| Compound | Space group | Case | Theory | Remark | Result | lab value |
|---|---|---|---|---|---|---|
| tetragonal BiCuSeO | #129 | 6 GPa | M05-2X | - | theoretical bandgap 4.31 eV | BiCuSeO (ZrCuSiAs type, P4/nmm) at ambient pressure: band gap = 0.8 eV |
| trigonal Ni₃Co₂Cu | #164 | - | PBEsol+DMFT | - | largest local d moment surviving at long times in the paramagnet 1.675 μ_B; largest instantaneous d-shell moment m_inst 1.879 μ_B | - |
| rhombohedral H₆O₂ICl | #160 | - | sX-LDA | - | electron effective mass 0.35 mₑ | - |
| rhombohedral Ba₂LaRuO₆ | #148 | -0.75% (0001) biaxial strain | HSE06 | not the ground state | relative change in the (0001) interplanar spacing 0.935 % | - |